First-principles data

When gaseous Pt(nacnac)2 (nacnac: N,N'-dimethyl-2,4-pentanediiminato) is calculated with ωB97M-V//PBE0-D3(BJ), the ground-state multiplicity is 1.

We ran ωB97M-V//ωB97X-D3(BJ) on gaseous IrH(PF3) (name: hydrido(trifluorophosphine)iridium) and found that its ground-state spin multiplicity (2S + 1) is 1.

We ran ωB97M-V//ωB97X-D3(BJ) on gaseous TiF2(OH)⁺ (cation of: difluoro(hydroxo)titanium) and found that its ground-state spin multiplicity (2S + 1) is 1.

We ran ωB97M-V//ωB97X-D3(BJ) on gaseous WCp(NO) (name: (cyclopentadienyl)(nitrosyl)tungsten) (remark: a ground state's spin is unsure; spin-contaminated) and found that its ground-state spin multiplicity (2S + 1) is 3.

When gaseous RuH(CH3)(tmm)(CO)2 (tmm: trimethylenemethane) is calculated with ωB97M-V//ωB97X-D3(BJ) (remark: a species has a lower, rearranged form), the spin multiplicity of the ground state is 1.

When gaseous Ni(dmamp)⁺ (cation of: (1-dimethylamino-2-methyl-2-propoxo)nickel) is calculated with ωB97M-V//ωB97X-D3(BJ), the ground-state spin multiplicity (2S + 1) is 3.

We ran ωB97M-V//ωB97X-D3(BJ) on gaseous SbOF (name: fluorooxoantimony) and found that its ground-state spin multiplicity (2S + 1) is 1.

When gaseous dmae⁺ (rearranged, cation of: 2-dimethylaminoethoxyl radical) is calculated with ωB97M-V//ωB97X-D3(BJ), the ground-state spin multiplicity (2S + 1) is 1.

When gaseous SnMeI (name: iodo(methyl)tin) is calculated with ωB97M-V//ωB97X-D3(BJ), the ground-state spin multiplicity (2S + 1) is 1.

When gaseous ZrMe2⁻ (anion of: dimethylzirconium) is calculated with ωB97M-V//ωB97X-D3(BJ), the ground-state spin multiplicity (2S + 1) is 2.

We ran ωB97M-V//ωB97X-D3(BJ) on gaseous Ru(OH) (name: hydroxoruthenium) and found that its ground-state spin multiplicity (2S + 1) is 4.

When gaseous MoCl2(NCMe)2⁺ (cation of: bis(acetonitrile)dichloromolybdenum) is calculated with ωB97M-V//ωB97X-D3(BJ), the ground-state spin multiplicity (2S + 1) is 4.